antipolar orthorhombic (Pbca) ZrO2 with Ag on 6.25% of the cation sites and compensating vacancies on 4.69% of the O sites, stress-free, one quasi-random Zr30Ag2O61 cell; LDA (remark: not checked against measurements); energy relative to the monoclinic phase 26.7 meV per formula unit